{"formula": "Ru(101̄0) with 6.5×10¹⁴ Cl/cm² on its terrace", "case": "etch step *RuCl3 + *Cl → RuCl4(g) (the Ru is an adatom, and takes Cl from the terrace), 0.92 nm² cell", "xc": "transition-state theory on RPBE//r2SCAN+rVV10", "remark": "not checked against measurements; its electronic state is in doubt; r2SCAN+rVV10's magnetism here may be an artefact; the products lie above the transition state", "log10 of the rate constant of the barrier-crossing step at 25 °C, with k in s⁻¹": 4.2, "log10 of the rate constant of the barrier-crossing step at 250 °C, with k in s⁻¹": 7.7, "log10 of the rate constant of the barrier-crossing step at 600 °C, with k in s⁻¹": 9.5}